{"formula": "bare Ru(0001) surface", "case": "reaction C3H4F3S* → C3H4F3* + S* at a full inhibitor layer of CF3C2H4SH (bound by CF3C2H4SH → C3H4SF3* + ½ H2; 5.7 per nm²), 1.57 nm² cell", "xc": "transition-state theory on optB88-vdW//r2SCAN+rVV10", "remark": "r2SCAN+rVV10 missed its lab check on layers' densities and losses; with estimated vibrations", "Arrhenius parameter Ea for the forward rate constant at 250 °C [eV]": 0.76, "250 °C rate constant in the forward direction, as log10(k/s⁻¹)": 5.8, "log10(r_fwd / s⁻¹) per site at 250 °C, reverse reaction neglected": 5.8}
{"formula": "bare TiN(100)", "case": "reaction MoO2Cl2 → MoO2Cl* + Cl* at a full inhibitor layer of 1,2-ethanedithiol (bound by ethanedithiol → C2H5S2* + ½ H2; 3.4 per nm²), less one molecule per cell,, 1.78 nm² cell, gas at 10 Pa", "xc": "transition-state theory on optB88-vdW//r2SCAN+rVV10", "remark": "not checked against measurements; an unconfirmed saddle; the reference layer relaxed to a lower form; with estimated vibrations", "Arrhenius activation energy at 400 °C, relative to the adsorbed state [eV]": 0.78, "log10(k/s⁻¹) from the adsorbed state at 400 °C": 7.4, "log10(r_fwd / s⁻¹) per site at 400 °C, reverse reaction neglected": 4.2}